Calculated properties

Task: estimate the r2SCAN result for Ba2SrSbO6 (Fm-3m, #225).
Answer: volume 16.4 Å3/atom